Simulation summary

When a free-standing (101) film of 8 cation layers cut from polar orthorhombic (Pca21) ZrO2 (polar axis c, with 1 × (O replaced by NH) on each face per 37 Å² cell) is calculated with r2SCAN on r2SCAN+rVV10 geometries (remark: not checked against measurements; includes the effect of the field from its faces' net charge; it may have no barrier to the lower form; only metastable), the surface excess energy per unit area, averaged over the top and bottom surfaces and referenced to the crystal and free NH3 and H2O at 0 K is 2.360 J/m², the energy measured from bulk monoclinic (P21/c) and reservoirs of free NH3 and H2O at 0 K is 732.8 meV per cation and the reaction energy relative to the bare film per O replaced by NH, with NH3 consumed and H2O released (negative if favorable) is 1.063 eV.